First-principles data

Compound, Space group, Method, Field gradient Vzz (Cs) [×10²¹ V/m²], Field gradient's asymmetry (Cs), Quadrupole coupling size (Cs) [MHz], Highest NQR line (Cs) [MHz], Field gradient Vzz (In) [×10²¹ V/m²], Field gradient's asymmetry (In)
CsInO, Cmce, r2SCAN+rVV10, 7.16, 0.78, 0.594, 0.119, -13.0, 0.55